First-principles data

[rev-vdW-DF2//r2SCAN+rVV10] bare Mo(110), MoCl5 adsorbed on a full inhibitor layer of acetylacetone (enol) (bound by Hacac → C5H7O2* + ½ H2; 3.3 per nm²), 1.54 nm² cell (remark: not checked against measurements; the adsorbed precursor is ionized, so this holds only at about one per cell): adsorption energy of the intact molecule, negative when bound = -1.47 eV
[r2SCAN+rVV10] amorphous Al₂O₃ with 7.2×10¹⁴ OH/cm², H2 adsorbed on a full inhibitor layer of iodoethane (bound by EtI + H* → C2H5* + HI; 4.5 per nm²), 1.11 nm² cell (remark: this method missed its lab check on layers' densities and losses; one patch of a glass that a learned potential made; the slab has a lower form): adsorption energy of the intact molecule, negative when bound = -0.11 eV
[rev-vdW-DF2//r2SCAN+rVV10] α-cristobalite SiO₂(101) surface with 4.9 Cl atoms per nm², tricarbonyl(trimethylenemethane)ruthenium adsorbed, 1.63 nm² cell (remark: not checked against measurements): adsorption energy of the intact molecule, negative when bound = -0.37 eV
[rev-vdW-DF2//r2SCAN+rVV10] bare (111) face of copper, tetrakis(tert-butoxo)hafnium adsorbed on a full inhibitor layer of butylphosphonic acid (bound by BuPO3H2 → PC4H10O3* + ½ H2; 5.4 per nm²), less one molecule per cell,, 1.48 nm² cell (remark: not checked against measurements; the reference layer relaxed to a lower form): adsorption energy of the intact molecule, negative when bound = -0.66 eV
[ωB97M-V//r2SCAN+rVV10] a-Si₃N₄ with 4.3 F/nm² and 4.3 NH/nm², Mo(CO)6 adsorbed, 1.16 nm² cell (remark: not checked against measurements; one patch of a glass that a learned potential made; the slab has a lower form): adsorption energy of the intact molecule, negative when bound = -0.65 eV
[rev-vdW-DF2//r2SCAN+rVV10] bare (110) face of tungsten, HfCl4 adsorbed on a full inhibitor layer of diethyl sulfide (bound by Et2S → C2H5S* + C2H5*; 2.7 per nm²), 1.48 nm² cell (remark: not checked against measurements): adsorption energy of the intact molecule, negative when bound = -0.45 eV
[rev-vdW-DF2//r2SCAN+rVV10] bare Ru(0001), MoO2Cl2 adsorbed on a full inhibitor layer of ethanol (bound by EtOH → C2H5O* + ½ H2; 5.7 per nm²), less one molecule per cell,, 1.57 nm² cell (remark: not checked against measurements; it binds more strongly between the inhibitors; the adsorbed precursor is ionized, so this holds only at about one per cell): adsorption energy of the intact molecule, negative when bound = -0.60 eV
[RPBE//r2SCAN+rVV10] bare TiN(100), WOCl4 adsorbed, 1.16 nm² cell (remark: not checked against measurements): adsorption energy of the intact molecule, negative when bound = -2.58 eV
[r2SCAN+rVV10] amorphous HfO₂ with 6.7×10¹⁴ OH/cm², HCOOH adsorbed, 1.19 nm² cell (remark: not checked against measurements; one patch of a glass that a learned potential made): adsorption energy of the intact molecule, negative when bound = -1.24 eV